DFT results

Ba2Ag4Sn3P (#115) / r2SCAN / formation energy: -0.4 eV/atom
Ba2SrRuS6 (I4/m) / mBEEF (remark: doubtful: it includes the strain energy of another functional's geometry) / formation energy: -1.3 eV/atom
CaIn2GeO6 (#148), ordered R-3 structure with 20% unlike-atom pairs / MACE-MPA-0 (machine-learned potential) / formation energy: -2.0 eV/atom
Rb2CaSn2Se4 (#12) / HSE06 / formation energy: -1.1 eV/atom